SnSeTe, sheet | rVV10 (remark: doubtful: it includes the strain energy of another functional's geometry) | enthalpy of formation: -0.01 eV per atom
TiBiMn2O6 [R3, #146] | DFT-r2SCAN (remark: doubtful: it includes the strain energy of another functional's geometry) | enthalpy of formation: -2.19 eV per atom
HfSn2GeO8 [Pmmm, #47] | DFT-r2SCAN | enthalpy of formation: -2.35 eV per atom
BaSrMgTeO6 [F-43m] | DFT-PBE | enthalpy of formation: -2.27 eV per atom